Simulation summary

* CoIrYSi$_{2}$ in I$\bar{4}$m2, No. 119: PET-OMat-S (machine-learned potential) elastic stiffness constant C$_{44}$ 99.20 GPa, Voigt-Reuss-Hill Poisson ratio ν$_{VRH}$ 0.250, aggregate compressional wave velocity V$_{P}$ 5.832 km/s, v$_{t}$ (polycrystal) 3.368 km/s, Debye temperature derived from elastic moduli 444.4 K